With r2SCAN+rVV10, we obtain for TiNb$_2$Se$_6$ (space group C2/m) a layer thickness between outermost nuclei of 3.31 Å, a layer strain when freed of 0.0 %, a layer spacing in the crystal of 6.20 Å and a shortest contact between layers of 3.57 Å.
With r2SCAN+rVV10, we obtain for GaAlS$_3$ (space group C2/m) a layer thickness between outermost nuclei of 8.24 Å, a layer spacing in the crystal of 9.89 Å and a shortest contact between layers of 3.58 Å.
With r2SCAN+rVV10, we obtain for Al2Se3 (space group P3m1) a layer thickness between outermost nuclei of 6.20 Å, a layer strain when freed of 0.0 %, a layer spacing in the crystal of 9.42 Å and a shortest contact between layers of 3.89 Å.
With r2SCAN+rVV10, we obtain for Pt$_2$IrTe$_6$ (space group C2/m) a layer thickness between outermost nuclei of 2.91 Å, a layer spacing in the crystal of 5.91 Å and a shortest contact between layers of 3.81 Å.
Calculations on FeIBr$_5$ (space group C2/c) with r2SCAN+U+rVV10 yield a layer thickness between outermost nuclei of 3.29 Å, a layer spacing in the crystal of 5.08 Å and a shortest contact between layers of 3.68 Å.
Calculations on LaMgGeBr (space group R$\bar{3}$m) with r2SCAN+rVV10 yield a layer thickness between outermost nuclei of 10.56 Å, a layer strain when freed of -0.2 %, a layer spacing in the crystal of 13.41 Å and a shortest contact between layers of 3.89 Å.
Calculations on SrCaPd (space group P2$_1$/m) with r2SCAN+rVV10 yield a layer thickness between outermost nuclei of 5.01 Å, a layer spacing in the crystal of 7.88 Å and a shortest contact between layers of 4.20 Å.
With r2SCAN+rVV10, we obtain for La$_2$FeCo (space group R3m) a layer thickness between outermost nuclei of 3.79 Å, a layer strain when freed of 0.7 %, a layer spacing in the crystal of 7.33 Å and a shortest contact between layers of 4.17 Å.